Relaxed structures from a DFT study of Si on P's site at the Ga core of the 30° Shockley partial in GaP (F-43m)

They can include metastable forms and reference structures, such as a clean host or a free molecule. Learned potentials proposed many of the starting structures, and made any amorphous part.

The defect in the perfect supercell (Ga288P287Si, net moment 1 μB), relaxed in r2SCAN:
576
Lattice="20.0321 -18.8864 0 20.0321 18.8864 0 0 0 15.4207" pbc="T T T"
P 20.035 -16.523 0
Ga 22.259 -15.738 0
P 15.581 -13.377 0.001
P 22.257 -13.377 0
Ga 17.806 -12.591 0
Ga 24.482 -12.591 0
P 11.129 -10.231 0
P 17.805 -10.229 0
P 24.48 -10.231 0.001
Ga 13.354 -9.445 0
Ga 20.031 -9.443 0
Ga 26.706 -9.443 0
P 13.354 -7.082 0
P 20.03 -7.082 0
P 26.706 -7.084 0.001
Ga 8.903 -6.296 0
Ga 15.58 -6.296 0
Ga 22.257 -6.296 0
P 8.904 -3.935 0
P 15.58 -3.934 0
P 22.256 -3.935 0
P 28.923 -3.931 0.018
P 35.637 -3.924 0.001
Ga 24.483 -3.151 0
Ga 31.164 -3.169 0.005
Ga 4.453 -3.147 0
Ga 11.129 -3.148 0
Ga 17.806 -3.148 0
P 4.453 -0.787 0
P 11.129 -0.786 0
P 17.806 -0.786 0
P 24.485 -0.789 0
P 31.158 -0.788 0.013
P 37.845 -0.784 0
Ga 0.002 0.002 0.001
Ga 6.678 0 0
Ga 13.355 0.001 0
Ga 20.033 0 0
Ga 26.714 -0.006 0
P 6.678 2.361 0
P 13.355 2.363 -0.001
P 20.033 2.361 0
P 26.711 2.358 0
P 33.389 2.357 0
Ga 8.902 3.147 0
Ga 15.581 3.149 -0.001
Ga 22.259 3.147 0
Ga 28.938 3.143 -0.001
Ga 35.613 3.146 -0.001
P 8.902 5.508 0
P 15.581 5.511 -0.001
P 22.258 5.509 0
P 28.936 5.507 0
Ga 11.127 6.296 0
Ga 17.807 6.299 -0.001
Ga 24.484 6.295 0
Ga 31.162 6.292 0
P 11.127 8.657 -0.001
P 24.484 8.656 0
Ga 13.355 9.441 0.004
Ga 20.031 9.446 -0.001
Ga 26.709 9.443 0
P 13.353 11.798 -0.001
P 20.032 11.806 -0.001
P 26.71 11.804 0
Ga 22.257 12.592 0
P 22.261 14.953 0
Ga 17.818 15.739 0.009
Ga 18.919 -15.739 1.927
P 18.919 -13.378 1.928
P 25.596 -13.378 1.927
Ga 14.468 -12.592 1.928
Ga 21.144 -12.591 1.928
P 14.467 -10.23 1.928
P 21.143 -10.23 1.928
P 27.821 -10.229 1.927
Ga 10.016 -9.445 1.928
Ga 16.693 -9.443 1.928
Ga 23.368 -9.444 1.928
Ga 30.047 -9.439 1.927
P 10.016 -7.083 1.927
P 16.692 -7.082 1.928
P 23.367 -7.083 1.929
P 30.048 -7.08 1.926
Ga 12.241 -6.296 1.928
Ga 18.918 -6.295 1.928
Ga 25.593 -6.297 1.928
Ga 32.276 -6.29 1.924
P 5.567 -3.935 1.927
P 12.242 -3.934 1.927
P 18.917 -3.934 1.928
P 25.583 -3.936 1.934
P 32.268 -3.929 1.949
Ga 27.808 -3.154 1.932
Ga 34.498 -3.155 1.92
Ga 7.791 -3.148 1.927
Ga 14.467 -3.147 1.927
Ga 21.144 -3.148 1.928
P 1.117 -0.786 1.928
P 7.791 -0.787 1.927
P 14.468 -0.786 1.927
P 21.145 -0.787 1.928
P 27.823 -0.789 1.93
P 34.501 -0.789 1.926
Ga 3.341 0.001 1.928
Ga 10.016 0 1.928
Ga 16.694 0.001 1.927
Ga 23.372 -0.002 1.927
Ga 30.05 0.003 1.929
Ga 36.725 -0.003 1.925
P 3.34 2.362 1.928
P 10.016 2.361 1.927
P 16.694 2.362 1.927
P 23.372 2.36 1.927
P 30.047 2.366 1.932
P 36.726 2.36 1.927
Ga 5.565 3.148 1.928
Ga 12.241 3.148 1.927
Ga 18.92 3.149 1.927
Ga 25.598 3.145 1.927
Ga 32.275 3.144 1.927
P 12.242 5.509 1.927
P 18.919 5.51 1.926
P 25.597 5.507 1.927
P 32.275 5.508 1.928
Ga 7.789 6.297 1.928
Ga 14.468 6.293 1.928
Ga 21.145 6.297 1.927
Ga 27.822 6.294 1.927
P 14.47 8.653 1.93
P 21.145 8.657 1.926
P 27.822 8.655 1.927
Ga 16.693 9.448 1.926
Ga 23.37 9.444 1.927
P 16.693 11.808 1.924
P 23.371 11.804 1.927
Ga 18.919 12.593 1.927
Ga 25.596 12.591 1.927
P 18.933 14.954 1.933
Ga 21.154 15.74 1.931
P 20.033 -16.525 3.855
Ga 22.258 -15.739 3.855
P 15.58 -13.379 3.855
P 22.258 -13.378 3.855
Ga 17.806 -12.592 3.855
Ga 24.483 -12.59 3.855
P 11.129 -10.231 3.855
P 17.805 -10.23 3.856
P 24.483 -10.23 3.855
Ga 13.354 -9.444 3.856
Ga 20.03 -9.443 3.856
Ga 26.709 -9.442 3.855
P 13.354 -7.082 3.855
P 20.029 -7.082 3.856
P 26.709 -7.082 3.855
Ga 8.903 -6.296 3.855
Ga 15.579 -6.295 3.855
Ga 22.255 -6.296 3.856
Ga 28.936 -6.295 3.854
P 8.905 -3.935 3.854
P 15.579 -3.934 3.855
P 22.25 -3.935 3.858
P 28.933 -3.934 3.857
P 35.615 -3.933 3.853
Ga 31.164 -3.152 3.864
Ga 4.456 -3.147 3.856
Ga 11.129 -3.148 3.855
Ga 17.804 -3.147 3.855
Ga 24.475 -3.149 3.859
P 4.454 -0.786 3.855
P 11.13 -0.786 3.855
P 17.806 -0.786 3.855
P 24.482 -0.788 3.857
P 31.16 -0.788 3.857
P 37.84 -0.787 3.854
Ga 0 0 3.855
Ga 6.678 0 3.855
Ga 13.355 0 3.855
Ga 20.032 0.001 3.855
Ga 26.71 -0.003 3.855
Ga 33.388 -0.005 3.853
P 6.678 2.361 3.855
P 13.355 2.362 3.855
P 20.032 2.362 3.854
P 26.709 2.36 3.856
P 33.387 2.359 3.855
Ga 8.903 3.149 3.855
Ga 15.581 3.147 3.855
Ga 22.259 3.148 3.855
Ga 28.934 3.149 3.858
Ga 35.613 3.145 3.855
P 8.903 5.509 3.855
P 15.582 5.508 3.855
P 22.258 5.509 3.854
P 28.935 5.511 3.857
Ga 11.128 6.298 3.855
Ga 17.807 6.298 3.854
Ga 24.484 6.295 3.855
Ga 31.161 6.293 3.856
P 11.129 8.658 3.854
P 17.807 8.658 3.854
P 24.484 8.656 3.854
Ga 13.355 9.445 3.855
Ga 20.033 9.445 3.855
Ga 26.709 9.443 3.855
P 13.355 11.804 3.854
P 20.034 11.805 3.854
P 26.71 11.804 3.854
Ga 15.581 12.593 3.853
Ga 22.259 12.592 3.855
P 22.265 14.952 3.857
Ga 17.808 15.738 3.854
Ga 18.919 -15.74 5.783
P 18.919 -13.378 5.783
P 25.596 -13.377 5.782
Ga 14.467 -12.592 5.783
Ga 21.144 -12.591 5.783
P 14.467 -10.23 5.783
P 21.144 -10.23 5.783
P 27.822 -10.229 5.782
Ga 10.016 -9.444 5.783
Ga 16.692 -9.443 5.783
Ga 23.37 -9.443 5.783
P 10.016 -7.083 5.783
P 16.691 -7.082 5.783
P 23.369 -7.082 5.783
P 30.048 -7.081 5.782
Ga 12.241 -6.296 5.783
Ga 18.917 -6.295 5.783
Ga 25.596 -6.296 5.783
Ga 32.276 -6.296 5.782
P 5.57 -3.935 5.782
P 12.242 -3.934 5.783
P 18.914 -3.934 5.783
P 25.592 -3.935 5.783
P 32.276 -3.936 5.783
Ga 27.82 -3.152 5.783
Ga 34.503 -3.151 5.782
Ga 7.793 -3.148 5.782
Ga 14.467 -3.147 5.783
Ga 21.138 -3.147 5.783
P 1.115 -0.786 5.782
P 7.792 -0.787 5.782
P 14.468 -0.786 5.782
P 21.143 -0.786 5.783
P 27.823 -0.788 5.784
P 34.5 -0.788 5.783
Ga 3.339 0 5.782
Ga 10.017 0.001 5.782
Ga 16.694 0 5.783
Ga 23.37 0 5.783
Ga 30.049 -0.002 5.783
Ga 36.726 -0.002 5.783
P 3.339 2.361 5.782
P 10.017 2.361 5.782
P 16.695 2.361 5.782
P 23.37 2.361 5.783
P 30.048 2.361 5.784
P 36.726 2.36 5.783
Ga 5.564 3.148 5.782
Ga 12.242 3.149 5.782
Ga 18.92 3.149 5.782
Ga 25.596 3.147 5.783
Ga 32.275 3.144 5.783
P 12.242 5.51 5.782
P 18.92 5.51 5.782
P 25.596 5.508 5.783
P 32.274 5.507 5.783
Ga 7.79 6.297 5.782
Ga 14.468 6.296 5.782
Ga 21.146 6.296 5.782
Ga 27.821 6.297 5.783
P 14.469 8.656 5.782
P 21.146 8.656 5.782
P 27.822 8.658 5.783
Ga 10.016 9.445 5.782
Ga 16.694 9.446 5.782
Ga 23.372 9.443 5.783
P 16.694 11.806 5.782
P 23.372 11.804 5.782
Ga 18.92 12.592 5.782
Ga 25.597 12.591 5.783
P 18.923 14.953 5.782
Ga 21.147 15.739 5.782
P 20.033 -16.525 7.71
Ga 22.258 -15.738 7.71
P 15.58 -13.379 7.71
P 22.258 -13.378 7.71
Ga 17.806 -12.592 7.71
Ga 24.483 -12.59 7.71
P 11.129 -10.231 7.711
P 17.805 -10.23 7.71
P 24.483 -10.23 7.71
Ga 13.354 -9.444 7.71
Ga 20.03 -9.443 7.71
Ga 26.709 -9.442 7.71
P 13.354 -7.082 7.71
P 20.029 -7.082 7.71
P 26.708 -7.082 7.71
Ga 8.903 -6.296 7.711
Ga 15.579 -6.295 7.711
Ga 22.255 -6.296 7.71
Ga 28.936 -6.295 7.711
P 8.905 -3.935 7.71
P 15.579 -3.934 7.711
P 22.25 -3.935 7.709
P 28.933 -3.934 7.709
P 35.615 -3.933 7.711
Ga 31.163 -3.152 7.701
Ga 4.456 -3.147 7.708
Ga 11.129 -3.148 7.71
Ga 17.804 -3.147 7.712
Ga 24.475 -3.149 7.708
P 4.454 -0.786 7.709
P 11.13 -0.786 7.71
P 17.806 -0.786 7.711
P 24.482 -0.788 7.71
P 31.161 -0.788 7.71
P 37.84 -0.787 7.711
Ga 0 0 7.71
Ga 6.678 0.001 7.71
Ga 13.355 0.001 7.71
Ga 20.032 0.001 7.711
Ga 26.71 -0.003 7.711
Ga 33.388 -0.005 7.713
P 6.678 2.361 7.71
P 13.355 2.362 7.71
P 20.032 2.362 7.71
P 26.709 2.36 7.71
P 33.387 2.359 7.711
Ga 8.903 3.149 7.71
Ga 15.581 3.147 7.71
Ga 22.259 3.148 7.711
Ga 28.934 3.149 7.709
Ga 35.613 3.145 7.711
P 8.903 5.509 7.71
P 15.582 5.508 7.708
P 22.258 5.509 7.711
P 28.935 5.51 7.71
Ga 11.128 6.298 7.71
Ga 17.807 6.298 7.71
Ga 24.484 6.295 7.711
Ga 31.161 6.293 7.71
P 11.129 8.658 7.71
P 17.807 8.658 7.71
P 24.484 8.656 7.71
Ga 13.355 9.445 7.709
Ga 20.033 9.445 7.709
Ga 26.709 9.443 7.711
P 13.355 11.804 7.71
P 20.034 11.805 7.709
P 26.71 11.804 7.71
Ga 15.581 12.593 7.71
Ga 22.259 12.592 7.71
P 22.265 14.952 7.707
Ga 17.808 15.738 7.71
Ga 18.919 -15.739 9.638
P 18.919 -13.378 9.638
P 25.596 -13.377 9.637
Ga 14.468 -12.592 9.638
Ga 21.144 -12.591 9.638
P 14.467 -10.23 9.638
P 21.143 -10.23 9.637
P 27.821 -10.229 9.638
Ga 10.016 -9.445 9.638
Ga 16.693 -9.443 9.638
Ga 23.368 -9.444 9.638
Ga 30.047 -9.439 9.638
P 10.016 -7.083 9.638
P 16.692 -7.081 9.638
P 23.367 -7.083 9.637
P 30.048 -7.08 9.639
Ga 12.241 -6.296 9.638
Ga 18.918 -6.295 9.638
Ga 25.593 -6.297 9.638
Ga 32.276 -6.29 9.639
P 5.567 -3.934 9.637
P 12.242 -3.934 9.638
P 18.917 -3.934 9.638
P 25.583 -3.936 9.633
P 32.268 -3.929 9.617
Ga 27.808 -3.154 9.633
Ga 34.498 -3.155 9.645
Ga 7.791 -3.148 9.638
Ga 14.467 -3.147 9.639
Ga 21.144 -3.148 9.639
P 1.117 -0.786 9.637
P 7.791 -0.787 9.637
P 14.468 -0.785 9.638
P 21.145 -0.787 9.638
P 27.823 -0.789 9.637
P 34.501 -0.789 9.64
Ga 3.341 0.001 9.637
Ga 10.016 0 9.637
Ga 16.694 0.001 9.639
Ga 23.372 -0.001 9.639
Ga 30.05 0.002 9.638
Ga 36.725 -0.003 9.64
P 3.34 2.362 9.637
P 10.016 2.361 9.637
P 16.694 2.362 9.638
P 23.372 2.36 9.638
P 30.047 2.365 9.636
P 36.726 2.36 9.638
Ga 5.565 3.149 9.637
Ga 12.241 3.148 9.637
Ga 18.92 3.149 9.638
Ga 25.598 3.145 9.639
Ga 32.275 3.144 9.639
P 12.242 5.509 9.637
P 18.919 5.51 9.638
P 25.597 5.507 9.639
P 32.275 5.508 9.638
Ga 7.789 6.297 9.637
Ga 14.468 6.293 9.636
Ga 21.146 6.297 9.638
Ga 27.822 6.294 9.639
P 14.47 8.652 9.633
P 21.145 8.657 9.638
P 27.822 8.656 9.639
Ga 16.694 9.448 9.637
Ga 23.371 9.444 9.638
P 16.693 11.807 9.639
P 23.372 11.805 9.638
Ga 18.919 12.593 9.637
Ga 25.596 12.591 9.638
P 18.933 14.953 9.631
Ga 21.153 15.74 9.634
P 28.922 -3.931 11.548
P 20.035 -16.523 11.565
Ga 22.259 -15.738 11.565
P 15.581 -13.377 11.565
P 22.257 -13.377 11.565
Ga 17.806 -12.591 11.565
Ga 24.482 -12.591 11.565
P 11.129 -10.231 11.566
P 17.805 -10.229 11.565
P 24.48 -10.231 11.565
Ga 13.354 -9.445 11.566
Ga 20.031 -9.443 11.566
Ga 26.705 -9.443 11.565
P 13.354 -7.082 11.566
P 20.03 -7.082 11.566
P 26.706 -7.084 11.564
Ga 8.903 -6.296 11.566
Ga 15.58 -6.296 11.566
Ga 22.257 -6.296 11.566
Ga 28.932 -6.292 11.568
P 8.904 -3.935 11.565
P 15.58 -3.934 11.566
P 22.256 -3.935 11.566
P 35.636 -3.924 11.564
Ga 24.483 -3.15 11.567
Ga 31.164 -3.171 11.562
Ga 4.453 -3.147 11.565
Ga 11.129 -3.148 11.566
Ga 17.806 -3.147 11.566
P 4.453 -0.786 11.565
P 11.129 -0.786 11.565
P 17.806 -0.786 11.566
P 24.485 -0.788 11.566
P 31.158 -0.789 11.555
P 37.845 -0.784 11.566
Ga 0.002 0.001 11.564
Ga 6.678 0 11.565
Ga 13.355 0.001 11.566
Ga 20.033 0.001 11.566
Ga 26.714 -0.006 11.568
Ga 33.386 -0.012 11.573
P 6.678 2.361 11.565
P 13.355 2.363 11.565
P 20.033 2.362 11.566
P 26.711 2.358 11.566
P 33.389 2.357 11.566
Ga 8.902 3.148 11.565
Ga 15.581 3.149 11.566
Ga 22.259 3.148 11.566
Ga 28.938 3.143 11.568
Ga 35.613 3.146 11.566
P 8.902 5.508 11.565
P 15.581 5.511 11.565
P 22.258 5.509 11.566
P 28.936 5.507 11.566
Ga 11.127 6.296 11.564
Ga 17.807 6.299 11.565
Ga 24.484 6.295 11.566
Ga 31.162 6.292 11.566
P 11.127 8.657 11.565
P 17.806 8.659 11.565
P 24.484 8.656 11.566
Ga 13.355 9.441 11.558
Ga 20.031 9.446 11.565
Ga 26.709 9.443 11.566
P 13.354 11.797 11.564
P 20.032 11.806 11.565
P 26.71 11.804 11.565
Ga 15.573 12.603 11.566
Ga 22.257 12.592 11.565
P 22.262 14.953 11.565
Ga 17.817 15.738 11.556
Ga 18.925 -15.732 13.493
P 18.922 -13.372 13.493
P 25.592 -13.382 13.493
Ga 14.468 -12.593 13.493
Ga 21.147 -12.588 13.493
P 14.467 -10.23 13.493
P 21.145 -10.228 13.493
P 27.811 -10.24 13.493
Ga 10.016 -9.445 13.493
Ga 16.693 -9.444 13.493
Ga 23.37 -9.442 13.493
P 10.016 -7.083 13.493
P 16.692 -7.082 13.493
P 23.369 -7.082 13.493
P 30.037 -7.102 13.493
Ga 12.241 -6.296 13.493
Ga 18.918 -6.295 13.493
Ga 25.596 -6.295 13.493
Ga 32.256 -6.303 13.491
P 5.567 -3.934 13.493
P 12.242 -3.934 13.493
P 18.918 -3.934 13.493
P 25.598 -3.935 13.494
Si 32.279 -3.923 13.495
Ga 27.832 -3.157 13.494
Ga 34.496 -3.15 13.493
Ga 7.791 -3.148 13.493
Ga 14.467 -3.147 13.493
Ga 21.144 -3.148 13.494
P 1.115 -0.786 13.493
P 7.791 -0.786 13.493
P 14.468 -0.785 13.493
P 21.145 -0.787 13.493
P 27.827 -0.792 13.494
P 34.525 -0.776 13.493
Ga 3.339 -0.001 13.493
Ga 10.016 0 13.493
Ga 16.694 0.001 13.493
Ga 23.373 -0.002 13.494
Ga 30.059 -0.016 13.494
Ga 36.733 0.013 13.493
P 3.338 2.36 13.493
P 10.016 2.362 13.493
P 16.694 2.362 13.493
P 23.372 2.36 13.493
P 30.05 2.354 13.494
P 36.735 2.373 13.493
Ga 5.563 3.145 13.493
Ga 12.241 3.149 13.493
Ga 18.92 3.149 13.493
Ga 25.599 3.145 13.494
Ga 32.275 3.141 13.493
P 12.241 5.512 13.492
P 18.919 5.51 13.492
P 25.597 5.507 13.493
P 32.275 5.506 13.493
Ga 7.784 6.289 13.493
Ga 14.467 6.299 13.492
Ga 21.145 6.297 13.493
Ga 27.823 6.293 13.493
P 14.466 8.661 13.492
P 21.145 8.658 13.492
P 27.822 8.656 13.493
Ga 10.001 9.432 13.492
Ga 23.37 9.444 13.493
Ga 16.692 9.451 13.492
P 16.691 11.81 13.492
P 23.371 11.805 13.492
Ga 18.916 12.596 13.492
Ga 25.596 12.591 13.493
P 18.924 14.956 13.492
Ga 21.146 15.739 13.492
Ga 28.933 -6.291 15.417
Ga 33.386 -0.012 15.413
P 17.806 8.659 15.419
Ga 15.574 12.603 15.418
